Within LDA, GaB5N4P2 (space group P-6m2) is found to have a calculated band gap of 0.72 eV.
C2H18CdN2O12S2 (space group P-1) (+1.6% biaxial strain in the (001) plane) was studied in HSE06+D3, where its calculated smallest direct gap equals 6.700 eV.
Ga5P2AsSb2 (space group I-4m2) was studied in HSE, where its calculated band gap equals 1.05 eV.
Within PET-OMAD-S (machine-learned potential), Cd6LaSc (space group P4/mmm) is found to have a volume of 22.5 Å³ per atom.
Within BEEF-vdW, Sn2Pd9Hf (space group P4/mmm) is found to have a volume of 16.7 Å³ per atom.
MnY2S4 (space group Fd-3m) was studied in PET-OMat-S (machine-learned potential) (remark: without LO-TO splitting), where its highest zone-center phonon frequency equals 317 cm⁻¹.
Within GGA-PBEsol, Sc2Pb2O5 (space group Pbam) (at a pressure of 6 GPa) is found to have a calculated band gap of 1.52 eV.
ordered InTe0.5S0.5 (space group P4/mmm) was studied in r²SCAN, where its volume equals 26.6 Å³ per atom.
Ag2Te2S (space group C2/m) (+3% uniaxial strain along [010]) was studied in GGA-PBEsol, where its density of states within about 0.2 eV of the Fermi level equals 0.440 states/eV per atom, its energy relative to the unstrained cell equals 1.499 meV/atom and its uniaxial stress, positive in tension equals 0.631 GPa.
Within GGA-PBEsol, Sc3Mg5 (space group Cmmm) is found to have a volume of 22.5 Å³ per atom.
Within GGA-PBEsol, CsB3S5 (space group P1) (uniaxial strain ε = +3% along [100]) is found to have a volume of 23.2 Å³ per atom.
Sn3Ni4Y2Mg (space group P-4m2) was studied in r²SCAN, where its density of states within about 0.2 eV of the Fermi level equals 0.636 states/eV per atom.
Within PET-OMat-S (machine-learned potential), Zr4GaSiC2 (space group P-6m2) is found to have a shear modulus (Hill average) of 77.00 GPa, a Young's modulus (Hill average) of 191.8 GPa, an elastic constant C11 of 229.8 GPa, an elastic constant C12 of 83.70 GPa, an elastic constant C13 of 79.21 GPa and an elastic constant C33 of 192.9 GPa.
Within HSE, Ta4BC (space group P4/mbm) is found to have a calculated band gap of 0.00 eV.
Sn3ZnBa (space group I4mm) was studied in GGA-PBEsol, where its formation energy equals -0.42 eV per atom.
Within GGA-PBEsol, WMnSr2O6 (space group P2_1/c) (+1.6% isotropic strain within the (100) plane) (remark: not the ground state; doubtful: the gap is so narrow that the bands may be crossed or inverted) is found to have a calculated band gap of 0.14 eV.
LaTeF (space group P4/nmm) was studied in HSE, where its calculated band gap equals 1.10 eV.
Within vdW-DF-cx, NaRbFrSb (space group P-3m1) is found to have a volume of 43.6 Å³ per atom.
CoLiF4 (space group Cmmm) was studied in GGA-PBEsol (remark: not the ground state), where its formation energy equals -2.15 eV per atom.
PbSrF6 (space group R-3) was studied in GAM, where its mean electron effective mass equals 0.97 electron masses.
VPdPt (space group Pmmn) was studied in LDA, where its density of states within about 0.4 eV of the Fermi level equals 0.793 states/eV per atom.
Within PET-MAD-S 1.6 (machine-learned potential), ordered Sn0.3125Ge0.25Si0.4375 (space group Pm) is found to have a volume of 25.1 Å³ per atom.
Within SevenNet-0 (machine-learned potential), Y2PrMg5 (space group I4/mmm) (remark: without LO-TO splitting) is found to have a highest zone-center phonon frequency of 183 cm⁻¹.
Within DD-r2SCANH, Zn4BeSe5 (space group I-4) (at the lattice parameters of BeCd4Se5) is found to have a calculated smallest direct gap of 2.180 eV.